Zr3ZnS (Cmcm) was studied in DFT-r2SCAN, where its mass per unit volume equals 6.25 g/cc, its energy above the convex hull of competing phases equals 7 meV per atom, its atomization energy per atom equals 5.17 eV per atom and its DOS at the Fermi level equals 0.85 per eV per atom.
Y₄MgAg₃ (Pmmm) was studied in DFT-r2SCAN, where its mass per unit volume equals 5.93 g/cc, its energy above the convex hull of competing phases equals 14 meV per atom and its DOS at the Fermi level equals 0.70 per eV per atom.
Within DFT-r2SCAN, MnFe₂Ga₃ (Cmmm) is found to have a mass per unit volume of 7.86 g/cc, an energy above the convex hull of competing phases of 9 meV per atom, an atomization energy per atom of 3.67 eV per atom and a DOS at the Fermi level of 0.43 per eV per atom.
orthorhombic manganese(II) orthovanadate was studied in DFT-r2SCAN, where its mass per unit volume equals 4.33 g/cc, its energy above the convex hull of competing phases equals -13 meV per atom and its atomization energy per atom equals 5.58 eV per atom.